## Ba2ClF3 in Pn-3m
DFT-PBEsol results
remark: doubtful: the cell and its end members may not have kept one structure
enthalpy of mixing ΔH_mix from the Fm-3m end members BaF2 and BaCl2: 178.0 meV per atom

## Ba4Cl5F3 in P-43m
DFT-PBEsol results
remark: doubtful: the cell and its end members may not have kept one structure
enthalpy of mixing ΔH_mix from the Fm-3m end members BaF2 and BaCl2: 149.2 meV per atom